(101)-oriented alpha-cristobalite SiO2 with 4.9 Q3 Si-OH surface sites per nm², band of the Si-O stretch of OH bonded to Si (mixed with the bend of OH bonded to Si; motion of the slab's own bonds; 5 modes per cell) at the reacting site before the step O-H* + Ir(EtCp)(cod) → O-Ir(cod)* + EtCpH (cod = 1,5-cyclooctadiene), 1.6 nm² cell by GGA-PBEsol → average length of the bonds undergoing the stretching vibration 1.641 Å